First-principles data

Crystal & Case & Method & Remark & Quadrupole coupling C_Q of ¹⁷O [MHz] & Field-gradient asymmetry η \\
\hline
amorphous InGaZnO$_4$ quenched at 3 K/ps & O atom (bonded to 3 In and 1 Zn at 1.97 to 2.27 Å), melt-quench model no. 4, without defects & r²SCAN & such values missed their lab check; a learned potential made the glass; the sign means little, as η is near 1 & -2.29 & 0.97 \\